Computed values

DFT (r2SCAN) predicts that the MgTb (110) surface (Pm$\bar{3}$m) (film 8.0 angstroms in thickness) has a magnetic moment of 3.4 μB per atom. hybrid DFT (HSE06) gives neutral interstitial Os ($\mathrm{Os_{i}}$) in Sr$_{2}$OsH$_{6}$ (Fm$\bar{3}$m) (72-atom supercell, elemental reference states) (remark: doubtful: it includes the strain energy of another functional's geometry) a formation energy of 4.3 eV. vdW-DF-C09 gives a nanosheet of CrSb$_{3}$S$_{8}$ (R$\bar{3}$m) (number of layers: 1) a density of states within about 0.2 eV of the Fermi level of 0.368 states/eV per atom, a spin polarisation near the Fermi level of -22.34 % and a largest spin moment on one atom of 1.762 μB. r2SCAN+rVV10 predicts that MnFe$_{2}$Al (F$\bar{4}$3m) has a density of states within about 0.4 eV of the Fermi level of 0.887 states/eV per atom, a spin polarisation near the Fermi level of 0.04 % and a largest spin moment on one atom of 3.339 μB. HISS predicts that the 1T-palladium diselenide (11$\bar{2}$0) surface (P$\bar{3}$m1) (film 3.8 angstroms in thickness) (remark: doubtful: it includes the strain energy of another functional's geometry) has a surface energy of 0.2 J/m². rVV10 predicts that a nanosheet of Mg$_{2}$VI$_{6}$ (P$\bar{3}$1m) (number of layers: 1) (remark: doubtful) has a hole mass (harmonic mean over directions) of 3.097 m_e. hybrid DFT (HSE06) gives the Ni$_{7}$As$_{2}$Te (100) surface (I4/mmm) (film 5.7 angstroms in thickness) (remark: doubtful: it includes the strain energy of another functional's geometry) a surface energy of 1.1 J/m². BEEF-vdW predicts that the ordered LaNiGe$_{0.5}$Si$_{0.5}$ (11$\bar{2}$0) surface (P$\bar{6}$m2) (film 6.1 angstroms in thickness) (remark: doubtful: it includes the strain energy of another functional's geometry) has a surface energy of 1.3 J/m². r2SCAN+D3(BJ)-ATM predicts that the (10-10) surface of Fr2ThI6 (P-3m1) (14.5 Å film) has a surface energy of 0.1 J/m². hybrid DFT (HSE06) predicts that an In dopant on a Cd site ($\mathrm{In_{Cd}}$) in K$_{2}$CaCdSb$_{2}$ (P$\bar{4}$m2) (sublattice concentration 1/4) has a calculated widest gap near the Fermi level of 0.860 eV and a calculated gap between filled and empty levels of 0.000 eV. rigid-ion Morse (force field) gives Mg$_{4}$NiO$_{5}$ (C2/m) a volume of 9 Å³ per atom. hybrid DFT (HSE06) predicts that a neutral S-on-Se antisite (3-fold site) in a sheet of Sb6S4Se2Te3 (30-atom cell, from the pure elements) (remark: doubtful: it includes the strain energy of another functional's geometry) has a formation energy of 0.1 eV. HISS gives the (001) surface of ScBiO4 (P2/c) (10.6 Å film) (remark: doubtful: it includes the strain energy of another functional's geometry) a surface energy of 1.4 J/m². r2SCAN+D3(BJ) predicts that a nanosheet of ScSb$_{5}$Se$_{6}$Te$_{3}$ (Cm) (number of layers: 1) (remark: doubtful) has an electron affinity of 3.8 eV. WC predicts that a Ge dopant on a Sb site ($\mathrm{Ge_{Sb}}$) in double perovskite Ba$_{2}$ScSbO$_{6}$ (sublattice concentration 1/4) (remark: doubtful) has a net spin moment of the cell of 0.255 μB and a largest spin moment on one atom of 0.022 μB. hybrid DFT (HSE06) predicts that a Sb dopant on an Al site ($\mathrm{Sb_{Al}}$) in zinc-blende aluminum nitride (sublattice concentration 1/27) (remark: doubtful: it includes the strain energy of another functional's geometry) has a substitution energy of 8.1 eV. hybrid DFT (HSE06) predicts that CoAuSn4 (P4/mmm) has a density of states within about 0.2 eV of the Fermi level of 0.376 states/eV per atom. hybrid DFT (HSE06) predicts that a neutral Si vacancy ($\mathrm{V_{Si}}$) (site 11 of 11) in ordered Ge$_{0.5}$Si$_{5.5}$C (Cm) (supercell of 28 atoms) has a density of states within about 0.4 eV of the Fermi level of 0.088 states/eV per atom. BEEF-vdW gives the ordered BaSe$_{0.8}$Te$_{0.2}$ (100) surface (Immm) (film 9.4 angstroms in thickness) (remark: doubtful: it includes the strain energy of another functional's geometry) a surface energy of 0.6 J/m². DFT (PBEsol) predicts that ordered GeS$_{0.5}$Te$_{0.5}$ (P2$_{1}$/m) has a volume of 23 Å³ per atom. DFT (PBEsol) gives TiTa$_{2}$Te$_{4}$ (C2/m) a density of states within about 0.2 eV of the Fermi level of 0.598 states/eV per atom, a spin polarisation near the Fermi level of 3.95 % and a largest spin moment on one atom of 0.672 μB. DFT (r2SCAN) predicts that a W dopant on a vanadium site ($\mathrm{W_{V}}$) (site 3 of 3) in V$_{10}$Si$_{6}$C (P$\bar{3}$1m) (sublattice concentration 1/20) has a substitution energy of 0.6 eV. rVV10 predicts that an As dopant on a Te site ($\mathrm{As_{Te}}$) (site 1 of 3) in ordered Ga$_{0.5}$Al$_{0.5}$Te$_{0.375}$Se$_{0.625}$ (P3m1) (sublattice concentration 1/9) (remark: doubtful) has a substitution energy of 0.8 eV. hybrid DFT (HSE06) gives a neutral Li vacancy ($\mathrm{V_{Li}}$) in LiLaGe$_{2}$ (Pnma) (32-atom supercell, elemental reference states) (remark: doubtful: it includes the strain energy of another functional's geometry) a formation energy of 1.2 eV. SevenNet-0 (machine-learned potential) gives NbNiCuAl (F$\bar{4}$3m) a volume of 14 Å³ per atom. WC predicts that a neutral As vacancy in Al2PAs (P-4m2) (32-atom cell) has a net spin moment of the cell of 0.926 μB and a largest spin moment on one atom of 0.130 μB. DFT (r2SCAN) predicts that a Ni dopant on a Pt site ($\mathrm{Ni_{Pt}}$) (next to 4 Mo and 8 Pt) in MoPt$_{3}$ (Pmmm) (8.33% Ni substitution) has a density of states within about 0.4 eV of the Fermi level of 0.768 states/eV per atom. hybrid DFT (HSE06) gives a Pt dopant on an Ag site ($\mathrm{Pt_{Ag}}$) in AgAlTe$_{2}$ (silver aluminum telluride) (I$\bar{4}$2d) (sublattice concentration 1/8) a calculated gap between filled and empty levels of 0.858 eV, a net spin moment of the cell of 1 μB and a largest spin moment on one atom of 0.472 μB. DFT (r2SCAN) gives a neutral La vacancy ($\mathrm{V_{La}}$) in LaPdIn (P31m) (supercell of 27 atoms) a density of states within about 0.4 eV of the Fermi level of 0.669 states/eV per atom. PET-OMAD-S (machine-learned potential) predicts that a neutral Sr antisite on the Ba site ($\mathrm{Sr_{Ba}}$) in ordered Ba$_{0.5}$Sr$_{0.5}$ (P6$_{3}$/mmc) (Ba-rich limit, 36-atom supercell) has a formation energy of 0.0 eV. r2SCAN+D3(BJ) gives NbMoSe4 (Pmma) a density of states within about 0.4 eV of the Fermi level of 0.519 states/eV per atom, a shear modulus (Hill average) of 29.03 GPa, a Young's modulus (Hill average) of 72.44 GPa and a Poisson's ratio (Hill average) of 0.247. DFT (r2SCAN) predicts that the (11-20) surface of ScZn2 (P6/mmm) (4.3 Å film) has a calculated band gap of 0.0 eV.